Calculations on a complex of substitutional Al and substitutional S in diamond-cubic Ge (#227) (approximately trigonal (C_3v) centre, charge q = 0, spin state S = 1/2, lattice constants from experiment) with PBEsol on HSE06 geometries (remark: the cell is far too small for this state; sensitive to the k-mesh) yield a total spin population on the Al atoms of 0.01 electrons, a total spin population on the Ge atoms of 0.94 electrons and a total spin population on the S atoms of 0.05 electrons.
Calculations on the etch step *Pt + *OH + HBr(g) → *Pt-Br + H2O(g) (HBr turning OH into H2O; once the site has reacted with 1 HBr) on Pt(111) + ¼ ML O (fcc hollow, 2×2) (1.07 nm² surface cell) with RPBE//r²SCAN+rVV10 (remark: not checked against measurements; its electronic state is in doubt) yield an initial-state adsorption energy E_ads (negative values indicate binding) of 0.14 eV, a reaction energy at infinite separation of both reactants and products of -1.35 eV, a ΔE_rxn (separated reactants → adsorbed products, before desorption) of -1.33 eV and a desorption energy (E_des) of the gas-phase product of -0.02 eV.
With r²SCAN-D4//ωB97X-D3(BJ), we obtain for the gas-phase oxidative addition Rh(EtCp) + SiHCl3 → RhH(SiCl3)(EtCp) (remark: the same calculation in ωB97M-V missed its lab check on transition metals' reaction enthalpies; an atom bridges the metal and another atom in the product) a ΔH of reaction at 298 K of -260.9 kJ/mol.
Calculations on a single Si atom adsorbed on Re(0001) with DFT-PBEsol (remark: the same calculation in r2SCAN+rVV10 missed its lab check on barriers) yield an activation energy for adatom hopping along the easiest direction of 0.223 eV.
With harmonic transition-state theory on r²SCAN+rVV10//rev-vdW-DF2, we obtain for CH₃OH* → CH₂OH* + H* on Mo(110) precovered with 7.1 CO/nm² (surface cell area 1.12 nm²) (remark: the same calculation in rev-vdW-DF2 missed its lab check on clean surfaces' barriers) a log10 of the forward rate coefficient in s⁻¹ at 200 °C of 6.2, a log10 of the forward rate coefficient in s⁻¹ at 300 °C of 7.2, a log10 of the forward rate coefficient in s⁻¹ at 400 °C of 8.0 and a log10 of the reverse rate constant in s⁻¹ at 300 °C, per site at unit coverages of 5.2.
Calculations on the reaction Cu(CF3C(O)CC(CF3)O)(vtms)* → Cu(vtms)* + CF3C(O)CC(CF3)O* on Al/Cu-terminated θ-CuAl2(101) (vtms: vinyltrimethylsilane, SiC5H12) with harmonic transition-state theory on r²SCAN+rVV10//rev-vdW-DF2 (remark: the same calculation in rev-vdW-DF2 missed its lab check on barriers; a bond is so stretched that an adsorbate may be little more than its pieces; the saddle has no imaginary mode on a rigid slab) yield a log10 of the forward rate coefficient in s⁻¹ at 200 °C of 12.2, a log10 of the forward rate coefficient in s⁻¹ at 300 °C of 12.1 and a log10 of the forward rate coefficient in s⁻¹ at 400 °C of 12.1.
With ωB97M-V/SMD//B3LYP-D4, we obtain for the aqueous cleavage of the Ti-O bond of Ti(OH)3-OTi(OH)3 (a cluster model of TiO2) by H2SO4 (3 further explicit waters, etchant at 1 mol/L, its parts already together, a path on which the metal first binds the new group) (remark: this method missed its lab check; includes the metal's uptake of water; the metal may hold too few waters; forms with a further bridge, which can be much lower, were left out) a ΔG(separated reactants → reactant complex) at 25 °C of -45.6 kJ/mol, a ΔG for forming the first intermediate, with the bond unbroken and a new non-water ligand on the metal, from the separate reactants at 25 °C of -63.0 kJ/mol, a Gibbs energy ΔG of transition state 2 (transfer of hydrogen) relative to the infinitely separated reactants at 25 °C of -30.4 kJ/mol, a ΔG(separated reactants → Int2) at 25 °C, with the bond still intact and a new ligand other than water on the metal of -49.8 kJ/mol, a G_rel of the 3rd TS (Ti-O bond-breaking step, T = 25 °C, zero at isolated reactants) of -25.0 kJ/mol and a relative free energy of the product complex (PC) at 25 °C, with the sum of the isolated reactants set to zero of -32.0 kJ/mol.
Calculations on m-phase HfO₂ (P21/c) containing lanthanum at 3.12% and vanadium at 3.12% of all cations (zero pressure, one Hf₃₀LaVO₆₄ SQS) with r²SCAN+rVV10 (remark: not checked against measurements) yield a shortest pseudocubic lattice parameter of 5.099 angstrom, an intermediate pseudocubic lattice parameter of 5.194 angstrom and a maximum pseudocubic lattice parameter of 5.257 angstrom.
With r²SCAN ΔSCF on r²SCAN+rVV10 geometries, we obtain for a surface Ga atom (bonded to 3 O, and to Cl of the adsorbate; 0.2 Å below the adsorbate-free surface's top heavy atom) beside intact adsorbed SiMe3Cl on bare β-Ga2O3(010) (coverage 0.73 per nm²) (remark: its lab check passed, but had no case like this; the surface is metastable, as it has a lower form; its calibration, in a metal, may not carry over; at best metastable, as a reacted form is lower) a binding energy Eb of the gallium 2p3/2 level with respect to the vacuum level of the surface without adsorbates (calibrated to one measured line) of 1123.35 eV.
Calculations on an O atom (bonded to 1 Ga and 2 Zn; 2.69 Å from the defect) at an O vacancy holding two H (charge 0; as two H on metals; the missing O was bonded to 1 In, 1 Ga and 1 Zn; nearest metals Zn at 1.8 Å, Ga at 2.1 Å, In at 2.6 Å, Ga at 3.1 Å and Ga at 3.2 Å) in amorphous In-Ga-Zn oxide (In:Ga:Zn = 1:2:1) with DFT-r2SCAN (remark: such values missed their lab check; a learned potential made the glass) yield a ¹⁷O quadrupolar coupling constant C_Q of 5.81 MHz and a quadrupolar asymmetry of 0.44.
With HISS, we obtain for interstitial H atom in the vicinity of the a-Al₂O₃/a-SiO₂ interface (z = 4.3 Å into a-SiO₂ (z = 0 at interface 2), nearest bonded atoms 1 O at q = +1 and 1 Si at q = -1, εF = ε_VBM of a-Al₂O₃, μ set by molecular H₂) (remark: one site in one model; its depth differs with its charge; not checked against measurements) a formation energy (q = +1) of -3.34 eV.
With harmonic transition-state theory on rev-vdW-DF2, we obtain for the reaction H2O2* → OOH* + H* on Rh(111) precovered with 1.9 (Cp) per nm² (1.57 nm² cell) (remark: this method missed its lab check on clean surfaces' barriers; any barrier to entering the layer is left out; may be too fast, as any rise to the separated fragments isn't counted; a reactant or product has no intact minimum; further bonds break past the saddle) a log10 of the reactive sticking probability at 300 °C, assuming no blocking by the layer of -0.3.
With binary-encounter-Bethe (BEB) theory on G0W0 levels//ωB97X-D3(BJ), we obtain for gaseous SiF3(NMe2) (name: (dimethylamino)trifluorosilane) (remark: not checked against measurements) a peak position of the electron-impact ionization cross section of 92 eV.
Calculations on the reaction of adsorbed HCOOH with adsorbed F to give adsorbed HCOO and adsorbed HF on Ir(211) pre-covered with 12.8 F atoms per nm² (surface cell area 1.09 nm²) with rev-vdW-DF2 (remark: not checked against measurements; the layer rearranges into a higher form than its reference, and a lower one may exist; an adsorbed state may be short-lived) yield a reaction energy E_rxn, non-interacting separate adsorbates of 0.24 eV.
With PBEsol on HSE06 geometries, we obtain for F on O's site next to Hf on Al's site in α-Al2O3 (R-3c) (charge -1, spin 1/2, about C1 symmetry, nucleus: Hf with 5 O at 2.05 to 2.37 Å and 1 F at 2.11 Å, part of the defect and with the most spin) (remark: hardly checked against measurements for such a metal; the orbital term is left out, and may be large; the isotropic part lacks core polarization) a ¹⁷⁷Hf isotropic hyperfine parameter a_iso of 17.5 MHz and an axial part (A∥ − A_iso)/2 of the ¹⁷⁷Hf hyperfine tensor of -17.6 MHz.
With PBEsol on HSE06 geometries, we obtain for a complex of Hf-site Zr and a vacancy on the O sublattice in monoclinic HfO₂ (charge -1, spin 1/2, on the O site with 4 Hf at a mean 2.20 Å, about C1 symmetry, nucleus: Hf with 7 O at 2.05 to 2.26 Å, 3.41 Å from the atom with the most spin) a ∫(ρ↑ − ρ↓) dV over the atom's Voronoi cell of 0.006 electrons.